Simulation summary

| crystal | space group | case | method | remark | result |
|---|---|---|---|---|---|
| interstitial H near the SiO2/Si0.75Ge0.25(110) interface, with the Si0.75Ge0.25 strained to Si | - | 0.2 Å into the Si0.75Ge0.25 from interface 1, bonded to 1 Si at charge +1, bonded to 1 Si at charge -1, Fermi level at the VBM of Si0.75Ge0.25, against H2 molecules | HISS | one site in one model; its rebonding leaves an atom further out short of a bond; not checked against measurements | formation energy (q = 0) 1.49 eV |
| N_O near the a-Al2O3/a-InGa3Zn2O8 interface | - | 1.1 Å into the amorphous InGa3Zn2O8 from interface 1, at a site bonded to 2 Ga + 1 In, Fermi level at the VBM of amorphous InGa3Zn2O8, against N2 molecules and O2 molecules | HISS | one site in one model; not checked against measurements | formation energy (q = 0) 4.34 eV; formation energy (q = -1) 6.68 eV |
| C2H5 adsorbed on Ir(111) with a precoverage of 2.9 PF3 nm⁻² | - | slab area 1.03 × 10⁻¹⁴ cm² per cell | optB88-vdW//rev-vdW-DF2 | the same calculation in rev-vdW-DF2 missed its lab check on clean surfaces | formation energy referenced to gas-phase CH4 and H2 0.67 eV; change in adsorption energy relative to the clean surface (positive = weaker binding) -0.08 eV |
| SiH2CH3 adsorbate on the Si-terminated (011) surface of PtSi (axis setting b < a < c) precovered with 7.6 F atoms per nm² | - | slab area 1.58 × 10⁻¹⁴ cm² per cell | RPBE//rev-vdW-DF2 | the same calculation in rev-vdW-DF2 missed its lab check on clean surfaces; the surface itself rearranges; the layer rearranges into a lower form than its reference; may include a further rebuilding of the surface | energy of formation from CH4(g), SiH4(g) and H2(g) 0.69 eV; change in adsorption energy relative to the clean surface (positive = weaker binding) 0.93 eV |
| NbSi2 | P6222 | neutral Si vacancy | optB86b-vdW on r2SCAN geometries | not checked against measurements | formation energy relative to bulk Si 2.43 eV |
| extra O atom at an interstitial site near the amorphous Al2O3/amorphous In3GaZn2O8 interface | - | 2.7 Å into the amorphous In3GaZn2O8 from interface 1, bonded to 1 In + 1 O + 1 Zn at charge +1, bonded to 2 Ga + 1 In at charge -2, Fermi level at the VBM of amorphous In3GaZn2O8, against O2 molecules | HSE06 hybrid DFT | one site in one model; its depth differs with its charge; not checked against measurements | formation energy (q = +1) -0.44 eV |
| Ge_Si near the a-SiO2/a-InGaZnO4 interface | - | 2.4 Å into the amorphous SiO2 from interface 2, at a site bonded to 4 O, Fermi level at the VBM of amorphous InGaZnO4, against Ge and Si | HISS | one site in one model; not checked against measurements | formation energy (q = 0) 3.86 eV |
| a Ga vacancy near the interface of Al2O3 on As-terminated In0.5Ga0.5As(001) | - | 5.4 Å into the In0.5Ga0.5As from interface 1, the upper As-terminated (001) face of In0.5Ga0.5As against Al2O3, at a site bonded to 4 As, Fermi level at the VBM of In0.5Ga0.5As, against α-Ga | HISS | one site in one model; a hybrid's energy for a metal is a doubtful reference; not checked against measurements | formation energy (q = -2) 4.85 eV; formation energy (q = -3) 5.58 eV |
| interstitial F in amorphous In-Ga-Zn oxide (In:Ga:Zn = 2:1:2) | - | at a site where it rests at charge -1 as a fluoride ion, with F bonded to Zn at 1.94 Å, Zn at 2.15 Å, In at 2.36 Å, Fermi level at the conduction band minimum, against ½F2 | DD-PBE0 | a learned potential made the glass; not checked against measurements; one site in one model; includes a lasting rearrangement of the glass | defect formation energy, q = -1 -3.65 eV |
| CH3C(CH2)NCHCHN surface species on a NiAl(100) slab with aluminum termination | - | - | RPBE//rev-vdW-DF2 | the same calculation in rev-vdW-DF2 missed its lab check | energy of formation from CH4(g), NH3(g) and H2(g) 5.50 eV |
| O vacancy in the near-interface region of amorphous HfO2 on a single WS2 layer | - | molecular O2 reference state, Fermi level at Ev of the WS2 monolayer, site bonded to 4 Hf lying 3.0 Å into amorphous HfO2 from interface 2 | r2SCAN+rVV10 | one site in one model; not checked against measurements | formation energy (q = +1) 4.61 eV; formation energy (q = 0) 6.72 eV |
| COH adsorbed on Si-terminated ZrSi2(021) (axes c < a < b) | - | - | rev-vdW-DF2 | this method missed its lab check | energy of formation from CH4(g), H2O(g) and H2(g) 1.92 eV |
| near-interface V_W in a-Al2O3/1L WSe2 | - | 3.2 Å into the monolayer WSe2 from interface 2, at a site bonded to 6 Se, Fermi level at the VBM of monolayer WSe2, against bcc W | r2SCAN+rVV10 | one site in one model; includes a wider rearrangement of the stack; the carrier is trapped on other atoms nearby; not converged with the cell's size; not checked against measurements | formation energy (q = -4) 9.20 eV |
| SiF adsorbed on the silicon-terminated (112) face of tetragonal WSi2 already covered with 4.8 chlorine atoms per square nanometer | - | slab area 1.24 × 10⁻¹⁴ cm² per cell | optB88-vdW//rev-vdW-DF2 | the same calculation in rev-vdW-DF2 missed its lab check on clean surfaces | energy of formation from HF(g), SiH4(g) and H2(g) -1.31 eV |
| O monovacancy close to the am-SiO2/beta-Ga2O3(-201) heterointerface | - | 1.7 Å into the β-Ga2O3 from interface 2, at a site bonded to 3 Ga, Fermi level at the VBM of β-Ga2O3, against O2 molecules | r2SCAN meta-GGA | one site in one model; includes a wider rearrangement of the stack; not checked against measurements | formation energy (q = +1) 2.01 eV |
| SiH3 adsorbate on CoSi2(111) (Si termination) precovered with diisopropylacetamidinate at 1.3 nm⁻² | - | 1.49 nm² cell, iPr-amd: N,N'-diisopropylacetamidinate | r2SCAN+rVV10//rev-vdW-DF2 | the same calculation in rev-vdW-DF2 missed its lab check on clean surfaces | formation energy referenced to gas-phase SiH4 and H2 -0.94 eV |